Simulation summary

crystal	symmetry	case	measured	method	remark	result
MgZnTe2	Pmc21	-2.4% biaxial strain in the (100) plane	-	OFR2	-	calculated energy band gap 1.81 eV
SeTa2	No. 129	-	-	RPA@r²SCAN	-	formation energy -0.52 eV per atom
Br4Li2Mg	No. 65	[100], [001] shear strain component = +0.75%	-	PBE0	without LO-TO splitting	ω_max(Γ) 335 cm^-1
TaRuAl	P-62m	-	-	HSE06 hybrid DFT	-	DOS near EF (about ±0.2 eV) 0.183 states/eV per atom
MoNb6In	Pm-3	-	-	HSE06 hybrid DFT	doubtful	DOS near EF (about ±0.2 eV) 0.542 states/eV per atom
O12ScWY5	No. 1	-	-	r2SCAN meta-GGA	doubtful	electron effective mass m* 4.08 m_e
w-BN	P63mc	+1.2% uniaxial strain along [1-100]	BN (cubic, F-43m): hole mobility = 500 cm²/(V s) (5e+18 carriers per cm³, Hall mobility, p-type); unstrained BN (cubic, F-43m): electron mobility = 200 cm²/(V s) (300 K)	PBEsol on HSE06 bands + spin-orbit coupling	-	direction-averaged μe at 300 K 2378 cm²/(V s); longitudinal electron mobility (parallel to stress, 300 K) 2169 cm²/(V s); electron mobility μe at 300 K averaged over directions normal to the stress axis 2483 cm²/(V s); isotropically averaged hole mobility (T = 300 K) 655.4 cm²/(V s); 300 K mobility of holes in the loading direction 425.6 cm²/(V s); mean transverse hole mobility μh (⊥ loading axis, T = 300 K) 770.3 cm²/(V s)
Hg4Pb2S3Se3	No. 1	-	-	DFT-LDA	-	electron effective mass m* 0.28 m_e
Al6AsN4P	No. 156	-	-	DFT (PBEsol)	-	formation energy -0.83 eV per atom
NPSe	No. 24	-	-	DFT-LDA	-	hole effective mass (harmonic mean over directions) 0.781 m_e; Voigt–Reuss–Hill shear modulus 27.17 GPa; modulus of elasticity (Hill average) 64.01 GPa; ν (Hill average) 0.178; polycrystalline longitudinal elastic wave velocity vl 4.327 km/s
CuPd2Zn	No. 12	-	-	HSE06 hybrid DFT	-	lowest Γ-point phonon frequency excluding acoustic modes (imaginary reported as negative) 110.8 cm^-1
Cl4Cs3Fr3H2	No. 12	-	-	r2SCAN meta-GGA	-	avg. NN distance at the Cl site (6 neighbors) 3.518 Å
GeIrPd	No. 186	-	-	DFT (PBEsol)	-	DOS near EF (about ±0.2 eV) 0.403 states/eV per atom; Voigt–Reuss–Hill shear modulus 50.57 GPa; modulus of elasticity (Hill average) 139.3 GPa; stiffness matrix element C11 325.7 GPa; stiffness matrix element C12 224.9 GPa; stiffness matrix element C13 162.1 GPa
Cd3O4Zn	No. 215	-1% biaxial strain parallel to (110)	-	DFT (PBEsol)	-	strain energy per atom 1.111 meV per atom; mean in-plane stress (negative in compression) -1.185 GPa
CoMnNi5Pt	No. 123	-	-	HSE06 hybrid DFT	-	average volume per atom 12.1 Å³/atom
Ti2Sn	P63/mmc	-	-	MACE-MPA-0 (machine-learned potential)	-	formation energy -0.34 eV per atom
Gd3In3PdRh5	No. 44	-	-	r2SCAN meta-GGA	-	average volume per atom 18.5 Å³/atom
GaSc2Zr	No. 47	-	-	DFT (PBEsol)	-	ν (Hill average) 0.317; polycrystalline longitudinal elastic wave velocity vl 4.822 km/s; S-wave velocity of the polycrystalline material 2.496 km/s; Debye characteristic temperature from elastic data 305.4 K
LaO6Sr2Ta	No. 148	-	Sr(La0.5Ta0.5)O3 (alloy, P21/c): static permittivity = 27.1 (ceramic, at 8.4 GHz)	r2SCAN meta-GGA	-	total (electronic + ionic) dielectric constant 43.4
FeMn2Ti3	No. 123	-1.5% biaxial strain parallel to (001)	-	DFT (PBEsol)	-	a 2.889 Å; length of lattice vector c 8.896 Å; theoretical density 6.919 g cm⁻³; mean NN distance 2.522 Å; shortest bond length from Fe to its first coordination sphere 2.522 Å; d_max from Fe to its first coordination shell 2.522 Å
In2PdPt	No. 225	-	-	DFT-LDA	-	DOS near EF (about ±0.2 eV) 0.349 states/eV per atom; avg. Fermi velocity vF 10.16 10⁵ m/s
KScTe2	No. 166	-	-	WC	-	hole effective mass (harmonic mean over directions) 0.279 m_e; Voigt–Reuss–Hill shear modulus 19.82 GPa; modulus of elasticity (Hill average) 49.37 GPa; stiffness matrix element C11 63.04 GPa; stiffness matrix element C12 16.50 GPa
Al3As3GaP	No. 8	-	-	HSE06 hybrid DFT	-	formation energy -0.60 eV per atom
1T-HfS2	No. 164	ε_[11-20] = -0.75%, uniaxial	-	rev-vdW-DF2	-	strain energy per atom 0.569 meV per atom; uniaxial normal stress (compression negative) -1.037 GPa